First-principles data

[PBEsol] VCrMnGe (F-43m, no. 216), neutral vanadium-on-Mn antisite, 32 atoms/cell: D(E) averaged from about 0.4 eV below to about 0.4 eV above EF = 0.851 states/eV per atom, spin polarisation in the vicinity of the Fermi level = -34.00 %, net spin magnetisation per cell = 10.5 Bohr magnetons, largest local spin magnetic moment μ_spin = 1.083 Bohr magnetons
[PBEsol] (001)-oriented MgZn2 surface (C2/c, no. 15), 4.8 Å thick layer: surface formation energy = 0.64 J/m²
[PBE0] SnSi2N4 (Cc, no. 9): calculated width of the largest electronic gap close to EF = 4.444 eV, calculated highest occupied to lowest unoccupied eigenvalue gap = 4.444 eV
[HSE06] ZrTiO4 (zirconium titanate) (I-4m2, no. 119): mean atomic volume = 12.8 Å³ per atom
[r2SCAN] SnPt3SSe7 (P3m1, no. 156), V_Se^× (site 4 of 7), 36 atoms/cell: D(E) averaged from about 0.4 eV below to about 0.4 eV above EF = 0.193 states/eV per atom
[HSE06] AgGa3As2Se2 (P-4m2, no. 115), Ca_Ag, 1 out of 4: calculated width of the largest electronic gap close to EF = 0.870 eV, calculated highest occupied to lowest unoccupied eigenvalue gap = 0.000 eV
[HSE06] (010)-oriented Sr3PdCu surface (P2_1/m, no. 11), 8.3 Å thick layer: calculated band-gap energy = 0.00 eV
[HSE06] In3Al2N2P3 (Imm2, no. 44): calculated band-gap energy = 1.03 eV
[HSE06] (010)-oriented SnSi3 surface (Imm2, no. 44), H-capped slab of thickness 6.6 Å: ionisation energy = 4.78 eV
[r2SCAN] NiMoAlB2 (C2/m, no. 12): ΔEf = -0.21 eV/atom
[PBEsol] CaMn2C2 (Fddd): ΔEf = -0.20 eV/atom
[N12-SX] RhPoAt (C2/m, no. 12), two-dimensional crystal, 3 monolayers: EA = 3.65 eV
[BEEF-vdW] La3Cu2Sn2 (Immm, no. 71): D(E) averaged from about 0.2 eV below to about 0.2 eV above EF = 1.030 states/eV per atom, largest local spin magnetic moment μ_spin = 0.000 Bohr magnetons
[HISS] (11-20)-oriented Mn2AuN surface (R-3m, no. 166), 4.3 Å thick layer: calculated band-gap energy = 0.00 eV
[PBEsol] (11-20)-oriented TaVMoC2 surface (R3m, no. 160), 7.6 Å thick layer: surface formation energy = 3.40 J/m²
[rev-vdW-DF2] (10-10)-oriented Sc3IrRh2Sn3 surface (P-62m, no. 189), 19.2 Å thick layer (remark: doubtful: it includes the strain energy of another functional's geometry): surface formation energy = 1.53 J/m²